Computed values

Q: What does r2SCAN+rVV10 give for a neutral S vacancy in Cu2HgSnTe2S2 in C2?
A: The change of the net moment by a vacancy is 0.00 μB.

Task: estimate the r2SCAN result for a neutral vacant O site in Zn$_4$Sn$_4$O$_{11}$ in P1, no. 1.
Answer: change of the net moment by a vacancy 0.00 μB

Task: estimate the r2SCAN result for a neutral vacant Fe site in Mg$_2$FeIr$_5$B$_2$ in P4/mbm, no. 127.
Answer: change of the net moment by a vacancy 4.59 μB

Q: What does r2SCAN give for a neutral vacant O site in BaHgO$_2$ in R$\bar{3}$m, no. 166?
A: The change of the net moment by a vacancy is 0.00 μB.

Q: What does r2SCAN give for a neutral vacant O site in Hf$_2$TiO$_6$ in P4$_2$/mnm, no. 136?
A: The change of the net moment by a vacancy is 1.99 μB.

Q: What does r2SCAN give for a neutral N vacancy in V3Zn3N in Fd-3m?
A: The change of the net moment by a vacancy is 0.04 μB.

Task: estimate the r2SCAN result for a neutral vacant Sc site in MnSc$_2$O$_4$ in Fd$\bar{3}$m, no. 227.
Answer: change of the net moment by a vacancy 1 μB

Task: estimate the r2SCAN result for a neutral vacant N site in Hf$_3$ZrN$_3$ in I$\bar{4}$3m, no. 217.
Answer: change of the net moment by a vacancy -2.79 μB

Q: What does r2SCAN give for a neutral vacant Ga site in Sc$_2$GaTe in P6$_3$/mmc, no. 194?
A: The change of the net moment by a vacancy is 0.00 μB.

Q: What does r2SCAN give for a neutral vacant N site in Y$_8$N$_7$ in Fm$\bar{3}$m, no. 225?
A: The change of the net moment by a vacancy is 0.00 μB.

Task: estimate the r2SCAN result for a neutral O vacancy in AlNbO4 in I41md.
Answer: change of the net moment by a vacancy 1.59 μB

Task: estimate the r2SCAN result for a neutral vacant O site in Bi$_2$S$_6$O$_{21}$ in P$\bar{1}$, no. 2.
Answer: change of the net moment by a vacancy 0.00 μB